Formula, Space group, Functional, Result
PtMo, "P4/mmm, no. 123", r2SCAN, highest magnetic moment on any atom 0.57 μ_B; net magnetization 0.00 T; magnitude of the spin polarization at the Fermi level 0.0 %; magnetic energy difference ΔE = E_other − E_FM (lowest-energy other order) -10 meV per magnetic atom
orthorhombic GaLiS2, -, r2SCAN, maximum phonon frequency ω_max at the Gamma point (no NAC) 401 cm^-1; Raman shift of the strongest line from 120 to 400 cm⁻¹ 278 cm^-1; absolute Raman efficiency of the dominant line in the 120–400 cm⁻¹ window 399.7 10⁻⁹ per cm and steradian; total Raman scattering efficiency in the 120–400 cm⁻¹ range (excluding LO modes) 726.6 10⁻⁹ per cm and steradian; area of the most intense Raman band in the 120–400 cm⁻¹ range as a percentage of the full-spectrum area 53 %
PbSeO4, "Pmn21, no. 31", "at 0 K, r²SCAN", largest clamped electro-optic coefficient 6.86 pm/V; n³r^S in the optimum orientation 46.9 pm/V; maximum clamped EO figure of merit n³r/ε_r (ε_r in the field direction) 2.70 pm/V
PdNa2F, "R-3m, no. 166", r2SCAN, E_f -1.43 eV/atom